titanium [P6₃/mmc], random substitution of titanium by aluminum, 12.0 per 100 lattice sites by LDA on PBEsol geometries → N(EF) 0.98 states/(eV atom)
Ag [Fm-3m], free-standing 1.9 nm thick (111) film, 8 atomic layers by PBEsol on rescaled r²SCAN geometries → N(EF) 0.283 states/(eV atom)
pentatitanium trisilicide [P6₃/mcm], Si lattice sites left vacant at random, 6.2 per 100 lattice sites, or 17% of the Si sites by PBEsol (remark: run without spin, though such a defect may be magnetic) → N(EF) 0.86 states/(eV atom)
ruthenium aluminide [Pm3̄m], random substitution of aluminum by ruthenium, 11.8 per 100 lattice sites, or 24% of the Al sites by PBEsol (remark: run without spin, though such a defect may be magnetic) → N(EF) 0.80 states/(eV atom)